Q: What does HISS give for CdSc₂ZrO [P4/mmm, tetragonal]?
A: The frequency of the lowest Γ-point optical mode (negative values denote imaginary frequencies) is 136.3 cm-1.

Task: estimate the Tersoff (force field) result for ordered Si₀.₄₃₇₅Ge₀.₅₆₂₅ [P3m1, trigonal] ([0001] axis strained uniaxially by +2.4%).
Answer: frequency of the lowest Γ-point optical mode (negative values denote imaginary frequencies) 44.61 cm-1